Calculations on the (11-20) face of barium gold phosphide Ba2AuP in No. 166 (d_slab = 13.9 Å) with r²SCAN yield an electron affinity of 2.56 eV. With TM, we obtain for a sheet of ordered Zr0.5Ti0.5I2 in No. 8 (2 layers thick) (remark: doubtful) an electron affinity of 3.86 eV. With HSE06, we obtain for the (100) face of ordered Ga0.2Al0.8As0.4Sb0.6 in No. 119 (d_slab = 8.4 Å) an electron affinity of 3.95 eV. With HSE06+D3, we obtain for a sheet of ordered W0.5Mo0.5STe in No. 10 (1-layer slab) (remark: doubtful) an electron affinity of 3.01 eV. With rVV10, we obtain for a sheet of MoReS4 in Pm (2 layers) an electron affinity of 4.64 eV. With HISS, we obtain for the (010) surface of Sr2GeO4 in Fddd (13.0 Å film) an electron affinity of 1.96 eV. Calculations on a (11-20) film of ScInS2 (about 7 Å thick (on the ordered crystal's own axes), with Te for the outermost S) with mTASK yield an electron affinity of 3.21 eV. Calculations on the (11-20) face of beryllium zinc sulfide BeZnS2 in No. 8 (d_slab = 7.2 Å) with LDA yield an electron affinity of 3.42 eV. Calculations on the (010) face of aluminum manganese tungsten oxide Al2MnWO8 in No. 65 (d_slab = 9.7 Å) with AM05 yield an electron affinity of 6.42 eV. Calculations on the (110) face of francium thallium chloride FrTlCl3 in No. 225 (d_slab = 7.8 Å) with r2SCAN+D4 yield an electron affinity of 4.38 eV. With PBEsol, we obtain for the (11-20) surface of CsClF6 in R-3m (8.6 Å film) an electron affinity of 4.93 eV. Calculations on the (110) surface of GaAl2P3 in C2221 (15.5 Å film) with mBEEF yield an electron affinity of 4.66 eV. With mBEEF, we obtain for a sheet of BiSb5SeTe8 in No. 8 (1-layer slab) (remark: doubtful) an electron affinity of 4.47 eV. With HSE06, we obtain for the (100) face of lutetium cobalt hydride LuCoH3 in No. 63 (d_slab = 7.1 Å) an electron affinity of 2.75 eV. With PBEsol, we obtain for the (010) face of TiBa2S3Se in No. 71 (d_slab = 7.3 Å) an electron affinity of 4.27 eV. With r2SCAN+D3(BJ)-ATM, we obtain for the (100) face of yttrium palladium arsenide YPdAs in No. 62 (d_slab = 3.5 Å) an electron affinity of 2.29 eV. Calculations on the (10-10) face of LiInSe2 (lithium selenoindate) in No. 166 (d_slab = 6.7 Å) with mBEEF yield an electron affinity of 4.54 eV. Calculations on a sheet of AgNCO in No. 11 (1-layer slab) with vdW-DF-C09 yield an electron affinity of 3.84 eV. In experiments on HfO2 (phase not stated), the electron affinity is 2.5 eV. Calculations on the (100) face of t-hafnium(IV) oxide (d_slab = 8.9 Å) with WC yield an electron affinity of 1.83 eV. Calculations on a substitutional Y impurity at the In site in a sheet of InCl3 (indium trichloride) (on 1 of 8 sublattice sites) with HSE03 yield an electron affinity of 3.91 eV. With PBEsol, we obtain for the (100) face of magnesium cadmium oxide MgCd2O3 in No. 36 (d_slab = 15.8 Å) an electron affinity of 5.04 eV. Calculations on the (110) face of Cs2GeBr6 in No. 225 (d_slab = 15.1 Å) with BLYP+D3(BJ) yield an electron affinity of 4.90 eV. Calculations on the (010) face of potassium lithium arsenide KLi2As in No. 59 (d_slab = 9.9 Å) with MS2 yield an electron affinity of 1.83 eV. Calculations on a sheet of orthorhombic palladium disulfide (2 layers thick) with LDA yield an electron affinity of 4.89 eV.